## Pd2Ni2SbAs (space group P4mm, no. 99)
SevenNet-l3i5 (machine-learned potential) results
elastic stiffness c11: 176.4 GPa
elastic stiffness c12: 133.4 GPa
elastic stiffness c13: 143.9 GPa
elastic stiffness c33: 235.2 GPa
elastic stiffness c44: -76.21 GPa